Calculated properties

compound	system	theory	remark	result
*NH$_{3}$ → *NH$_{2}$ + *H on NH*-precovered Rh(211), 9.4 NH* nm⁻²	1.07 nm² surface supercell	r2SCAN+rVV10//rev-vdW-DF2	the same calculation in rev-vdW-DF2 missed its lab check on clean surfaces' barriers; the slab's lower magnetic state isn't used	forward activation barrier from the adsorbed reactant 1.20 eV; E$_{a}$,rev (from separately adsorbed products) 1.40 eV; transition-state energy referenced to the vapour-phase reactant 0.64 eV
Si$_{3}$H$_{8}$* → SiH$_{3}$SiH$_{2}$SiH$_{2}$* + H* on Si-terminated TaSi$_{2}$(10$\bar{1}$2) with 11.8 Si/nm² preadsorbed	1.53 nm² surface supercell	r2SCAN+rVV10//rev-vdW-DF2	the same calculation in rev-vdW-DF2 missed its lab check on clean surfaces' barriers	forward activation barrier from the adsorbed reactant 0.47 eV; E$_{a}$,rev (from separately adsorbed products) 1.90 eV; transition-state energy referenced to the vapour-phase reactant -0.15 eV
reaction AlCpCl* → Al(Cp)* + Cl* on Al-terminated D023-ZrAl3(110)	-	RPBE//rev-vdW-DF2	-	forward activation barrier from the adsorbed reactant 0.07 eV
CH$_{3}$OH* decomposition into CH$_{3}$* and OH* on the Ru(0001) surface carrying 0.6 cymene per nm²	1.59 nm² cell, cymene: p-cymene	rev-vdW-DF2	this method missed its lab check on clean surfaces' barriers	forward activation barrier from the adsorbed reactant 1.82 eV; E$_{a}$,rev (from separately adsorbed products) 2.68 eV; transition-state energy referenced to the vapour-phase reactant 1.14 eV